{"compound": "TaSn3S8", "space_group": "P-3m1", "system": "Se substituting for S (site 4 of 4), 1 in 24", "method": "DFT (LDA)", "remark": "doubtful: it includes the strain energy of another functional's geometry", "energy of substitution [eV]": 0.38}
{"compound": "trigonal Sr2RhGa6 (10-10) surface", "space_group": "#164", "system": "t_film = 10.4 Å", "method": "DFT-PBEsol", "surface energy γ [J m⁻²]": 0.65}
{"compound": "orthorhombic SnS", "space_group": "#38", "method": "r2SCAN+rVV10", "length of lattice vector a [Å]": 3.916, "unit-cell parameter b [Å]": 9.403, "lattice parameter c [Å]": 8.355}
{"compound": "tetragonal LaRuNAs", "space_group": "#129", "method": "hybrid DFT (HSE06)", "density of states N(E) averaged over approximately EF ± 0.4 eV [states/eV per atom]": 0.272}
{"compound": "orthorhombic In3Al2N2P3 (010) surface", "space_group": "#44", "system": "t_film = 5.8 Å", "method": "TASK", "calculated band-gap energy [eV]": 0.87}
{"compound": "monoclinic Ba2CaNbO6 (010) surface", "space_group": "#12", "system": "t_film = 11.9 Å", "method": "DFT (LDA)", "remark": "doubtful", "work function [eV]": 5.40}
{"compound": "triclinic SeS2", "space_group": "#1", "system": "gallium substituting for selenium (Ga_Se) (site 1 of 2), 1-in-12 replacement", "method": "HSE06+D3(BJ)", "calculated E_gap (HOMO-LUMO) [eV]": 0.977, "net spin magnetic moment per cell [Bohr magnetons]": 1, "maximum spin magnetic moment on a single atom [Bohr magnetons]": 0.209}
{"compound": "hexagonal CaMg6Gd", "space_group": "#187", "method": "DFT-PBEsol", "net magnetization [μB per atom]": 0.99}
{"compound": "Pb2SnSe3", "space_group": "P2/m", "system": "S substituting for Se (site 3 of 4), 1 in 12", "method": "HISS+SOC", "remark": "doubtful: the cells may differ in a second way, such as a distortion that only some of them made, so their differences needn't come from the stated change", "calculated E_gap (HOMO-LUMO) [eV]": 0.147}
{"compound": "TaCu2Al", "space_group": "P4/mmm", "method": "r2SCAN+SOC", "mean atomic volume [Å^3/atom]": 13.7}
{"compound": "monoclinic CaAu8Al4", "space_group": "#12", "method": "DFT-PBEsol", "density of states N(E) averaged over approximately EF ± 0.4 eV [states/eV per atom]": 0.306}
{"compound": "M-type GdTaO4 (110) surface", "space_group": "#15", "system": "t_film = 9.6 Å", "method": "hybrid DFT (HSE06)", "EA [eV]": 1.09}